Crystal  Space group  Theory  Electronic specific heat coefficient γ [mJ/(mol K²)]
ZrAl  P4/mmm  PBEsol with the coupling to phonons  5.55